First-principles data

1. TiCu2Au(001) (Pmmn, No. 59): r²SCAN E_surf 1.75 J/m2
2. Ca5P3(110) (C2/m, No. 12): r²SCAN E_surf 0.82 J/m2